According to DFT-r2SCAN, cubic CeSb(0 0 1) surface (space group Fm3̄m, No. 225) (9.4 Å film) has a near-Fermi-level density of states (DOS, window half-width ≈ 0.2 eV) of 0.688 states/eV per atom, an electron spin polarization in an energy window around EF of 93.19 % and a largest atomic spin magnetic moment of 1.007 Bohr magnetons. At the SevenNet-0+D3(BJ) (machine-learned potential) level, monoclinic Sr₂Ba₂N₂FBr (space group P2/m, No. 10) shows a V/N of 24.1 Å³/atom. At the MS0 level, P substituting for O (site 3 of 4) in Ba4Zr3O10 (space group I4/mmm) (1 in 20) (remark: doubtful) shows a computed largest energy gap near the Fermi level of 2.160 eV. According to DFT-PBEsol, monoclinic VK₂Br₆(1 1 0) surface (space group C2/m, No. 12) (11.7 Å film) has a surface formation energy of 0.07 J/m². According to DFT-HSE06, a Hg-on-Zn substitution in tetragonal ZnAu₂At₄ (space group P4̄2m, No. 111) (1 in 4) has a computed largest energy gap near the Fermi level of 0.984 eV and a computed gap between the highest occupied and lowest unoccupied levels of 0.984 eV. At the DFT (LDA) level, hexagonal Al₃AsSb₂ (space group P6₃mc, No. 186) (remark: without LO-TO splitting) shows a highest-frequency Γ mode without LO–TO splitting of 365 cm-1. At the DFT-PBEsol level, hexagonal AlSr₆Sb₂(101̄0) surface (space group P6̄2m, No. 189) (22.4 Å film) shows a work function of 2.61 eV. According to SCAN+rVV10, orthorhombic Al₃In₂Sb₅ (space group Imm2, No. 44) has a hole effective mass (harmonic mean over directions) of 0.272 m_0. According to DFT-r2SCAN, monoclinic Zn₆Cu₂Mn (space group C2/m, No. 12) (remark: not the ground state) has a B0 of 108 GPa. At the r2SCAN+SOC level, tetragonal AlZnBa₄ (space group P4/mmm, No. 123) shows a near-Fermi-level density of states (DOS, window half-width ≈ 0.4 eV) of 0.886 states/eV per atom. According to DFT-HSE06, hexagonal Ga₂Zr₆P (space group P6̄2m, No. 189) has a Debye temperature ΘD from the average sound velocity of 417.4 K. At the r2SCAN+rVV10 level, monoclinic V₂Ga₂O₇(1 1 0) surface (space group C2/m, No. 12) (4.9 Å film) (remark: doubtful: the gap is so narrow that the bands may be crossed or inverted) shows a computed bandgap of 0.04 eV.